According to PBEsol, CuH3NBr (space group P21, #4) has an electron effective mass of 0.34 m_e.